Measurements on CaSi2 (R-3m) find a formation enthalpy of -0.5217 eV/atom. Within WC, CaSi2 (space group Fm-3m) (remark: doubtful: it includes the strain energy of another functional's geometry) is found to have a formation energy of 0.43 eV per atom. Within DFT (PBEsol), Mo2AsSb (space group #187) is found to have a formation energy of -0.03 eV per atom. Within DFT (LDA), WMoSi4 (space group #65) is found to have a formation energy of -0.51 eV per atom. Within DFT (LDA), ZrPtGe (space group #216) is found to have a formation energy of -1.05 eV per atom. PdAsS (space group P213) was studied in DFT (LDA), where its formation energy equals -0.49 eV per atom. SiGe (space group #44) was studied in WC, where its formation energy equals 0.12 eV per atom. Ru2CuNi (space group #156) was studied in DFT (r2SCAN), where its formation energy equals 0.14 eV per atom. Within DFT (r2SCAN), Ti2CuAl (space group #123) is found to have a formation energy of -0.27 eV per atom.